## an isolated pair of neutral Li and Os atoms, lowest electronic state found, spin-unrestricted
scalar-relativistic r²SCAN results
difference between the numbers of majority- and minority-spin electrons at 0.9 Å: 1
difference between the numbers of majority- and minority-spin electrons at 1 Å: 1
difference between the numbers of majority- and minority-spin electrons at 1.1 Å: 1
difference between the numbers of majority- and minority-spin electrons at 1.2 Å: 1
difference between the numbers of majority- and minority-spin electrons at 1.3 Å: 3
difference between the numbers of majority- and minority-spin electrons at 1.4 Å: 3

## isolated system of one neutral magnesium atom and one neutral ruthenium atom, lowest unrestricted SCF solution located
scalar-relativistic ωB97M-V results
remark: unlike r2SCAN's
difference between the numbers of majority- and minority-spin electrons at 0.2 Å: 0.00
difference between the numbers of majority- and minority-spin electrons at 0.25 Å: 0.00
difference between the numbers of majority- and minority-spin electrons at 0.3 Å: 0.00
difference between the numbers of majority- and minority-spin electrons at 0.7 Å: 4
difference between the numbers of majority- and minority-spin electrons at 2.4 Å: 2

## an isolated pair of neutral In and Tl atoms, lowest electronic state found, spin-unrestricted
scalar-relativistic PBE0 results
remark: unlike r2SCAN's
difference between the numbers of majority- and minority-spin electrons at 0.4 Å: 0.00

## isolated system of one neutral lithium atom and one neutral niobium atom, lowest unrestricted SCF solution located
scalar-relativistic MP2 results
remark: unlike r2SCAN's
difference between the numbers of majority- and minority-spin electrons at 1.5 Å: 0.00
difference between the numbers of majority- and minority-spin electrons at 2 Å: 4

## isolated system of one neutral technetium atom and one neutral cesium atom, lowest unrestricted SCF solution located
scalar-relativistic MP2 results
remark: unlike r2SCAN's
difference between the numbers of majority- and minority-spin electrons at 0.5 Å: 2
difference between the numbers of majority- and minority-spin electrons at 0.6 Å: 0.00
difference between the numbers of majority- and minority-spin electrons at 1.8 Å: 2

## isolated system of one neutral xenon atom and one neutral tantalum atom, lowest unrestricted SCF solution located
scalar-relativistic MP2 results
remark: unlike r2SCAN's
difference between the numbers of majority- and minority-spin electrons at 1.8 Å: 3
difference between the numbers of majority- and minority-spin electrons at 2 Å: 3
difference between the numbers of majority- and minority-spin electrons at 2.2 Å: 3
difference between the numbers of majority- and minority-spin electrons at 2.4 Å: 3
difference between the numbers of majority- and minority-spin electrons at 2.6 Å: 3
difference between the numbers of majority- and minority-spin electrons at 2.8 Å: 3

## isolated system of one neutral tellurium atom and one neutral iridium atom, lowest unrestricted SCF solution located
scalar-relativistic r²SCAN results
difference between the numbers of majority- and minority-spin electrons at 1 Å: 1
difference between the numbers of majority- and minority-spin electrons at 1.1 Å: 1
difference between the numbers of majority- and minority-spin electrons at 1.2 Å: 1
difference between the numbers of majority- and minority-spin electrons at 1.3 Å: 3
difference between the numbers of majority- and minority-spin electrons at 1.4 Å: 1
difference between the numbers of majority- and minority-spin electrons at 1.5 Å: 1

## isolated system of one neutral manganese atom and one neutral tellurium atom, lowest unrestricted SCF solution located
scalar-relativistic r²SCAN results
difference between the numbers of majority- and minority-spin electrons at 0.8 Å: 1
difference between the numbers of majority- and minority-spin electrons at 0.9 Å: 1
difference between the numbers of majority- and minority-spin electrons at 1 Å: 3
difference between the numbers of majority- and minority-spin electrons at 1.1 Å: 3
difference between the numbers of majority- and minority-spin electrons at 1.2 Å: 3
difference between the numbers of majority- and minority-spin electrons at 1.3 Å: 5

## an isolated pair of neutral O and Ge atoms, lowest electronic state found, spin-unrestricted
scalar-relativistic ωB97M-V results
remark: unlike r2SCAN's
difference between the numbers of majority- and minority-spin electrons at 0.5 Å: 0.00

## an isolated pair of neutral Si and Ni atoms, lowest electronic state found, spin-unrestricted
scalar-relativistic r²SCAN results
difference between the numbers of majority- and minority-spin electrons at 1.1 Å: 2
difference between the numbers of majority- and minority-spin electrons at 1.2 Å: 2
difference between the numbers of majority- and minority-spin electrons at 1.3 Å: 2
difference between the numbers of majority- and minority-spin electrons at 1.4 Å: 0.00
difference between the numbers of majority- and minority-spin electrons at 1.5 Å: 0.00
difference between the numbers of majority- and minority-spin electrons at 1.6 Å: 0.00

## isolated system of one neutral yttrium atom and one neutral niobium atom, lowest unrestricted SCF solution located
scalar-relativistic Hartree-Fock results
remark: the basis may hold a barely bound electron too tightly; unlike r2SCAN's
difference between the numbers of majority- and minority-spin electrons at 0.35 Å: 2

## isolated system of one neutral manganese atom and one neutral technetium atom, lowest unrestricted SCF solution located
scalar-relativistic r²SCAN results
difference between the numbers of majority- and minority-spin electrons at 0.6 Å: 4
difference between the numbers of majority- and minority-spin electrons at 0.7 Å: 2
difference between the numbers of majority- and minority-spin electrons at 0.8 Å: 2
difference between the numbers of majority- and minority-spin electrons at 0.9 Å: 2
difference between the numbers of majority- and minority-spin electrons at 1 Å: 2
difference between the numbers of majority- and minority-spin electrons at 1.1 Å: 2

## isolated system of one neutral magnesium atom and one neutral zirconium atom, lowest unrestricted SCF solution located
scalar-relativistic MP2 results
remark: unlike r2SCAN's
difference between the numbers of majority- and minority-spin electrons at 1 Å: 0.00
difference between the numbers of majority- and minority-spin electrons at 1.4 Å: 0.00
difference between the numbers of majority- and minority-spin electrons at 1.5 Å: 0.00
difference between the numbers of majority- and minority-spin electrons at 1.8 Å: 0.00

## isolated system of one neutral sodium atom and one neutral zinc atom, lowest unrestricted SCF solution located
scalar-relativistic r²SCAN results
difference between the numbers of majority- and minority-spin electrons at 0.15 Å: 1
difference between the numbers of majority- and minority-spin electrons at 0.2 Å: 1
difference between the numbers of majority- and minority-spin electrons at 0.25 Å: 3
difference between the numbers of majority- and minority-spin electrons at 0.3 Å: 1
difference between the numbers of majority- and minority-spin electrons at 0.35 Å: 1
difference between the numbers of majority- and minority-spin electrons at 0.4 Å: 1

## isolated system of one neutral beryllium atom and one neutral indium atom, lowest unrestricted SCF solution located
scalar-relativistic r²SCAN results
remark: spin-contaminated, so the true ground state's may differ
difference between the numbers of majority- and minority-spin electrons at 2 Å: 1

## isolated system of one neutral sodium atom and one neutral scandium atom, lowest unrestricted SCF solution located
scalar-relativistic CCSD(T) results
remark: unlike r2SCAN's
difference between the numbers of majority- and minority-spin electrons at 0.125 Å: 0.00
difference between the numbers of majority- and minority-spin electrons at 0.15 Å: 0.00
difference between the numbers of majority- and minority-spin electrons at 0.2 Å: 2
difference between the numbers of majority- and minority-spin electrons at 1 Å: 2
difference between the numbers of majority- and minority-spin electrons at 1.1 Å: 2
difference between the numbers of majority- and minority-spin electrons at 1.2 Å: 2